Computed values

When RbLiCl2 (space group No. 63) is calculated with DFT-HSE06, the computed bandgap is 6.55 eV.